DFT results

With DFT (r2SCAN), we obtain for Zr5Sb3As (P63/mcm) a superconducting critical temperature T_c at μ* = 0.10 of 6.7 K and a superconducting critical temperature T_c at μ* = 0.16 of 3.7 K.
With r2SCAN+rVV10, we obtain for AgCuIn2Te4 (#121) a DOS-weighted average phonon frequency ω_av of 110 cm^-1, a Debye temperature from the mean phonon frequency of 211 K, a largest gap in the vibrational density of states (VDOS) of 8 cm^-1, a zero-point energy correction of 20.5 meV/atom and a specific heat at constant volume at 298 K of 0.213 kJ/(kg K).